tetragonal Hf₂O₈SnZr [I-42m, no. 121]; SevenNet-l3i5 (machine-learned potential) (remark: doubtful: the cell and its end members may not have kept one structure); mixing enthalpy with respect to P-4m2 HfZrO₄ and P-4m2 HfSnO₄: -8.848 meV per atom